When low cristobalite (SiO2) (-1% uniaxial strain along [110]) is calculated with SCAN, the computed band gap is 6.00 eV. As measured, unstrained SiO2 (phase not stated) has a band gap of 9.0 eV (300 K).
We ran PET-OMAD-S (machine-learned potential) on TaTiRu2Rh2Co2 [Pmmm] (+2.4% biaxial strain in the (001) plane) and found that its volume is 13.4 Å³ per atom.
We ran r2SCAN meta-GGA on SrPb3 [Pm-3m] (+3% biaxial strain in the (111) plane, other dimensions held) (remark: doubtful) and found that its mean Fermi velocity is 5.093 10⁵ m/s.
When ordered AlP0.5As0.5 [R3m] is calculated with PET-MAD-S 1.6 (machine-learned potential), the volume is 21.7 Å³ per atom.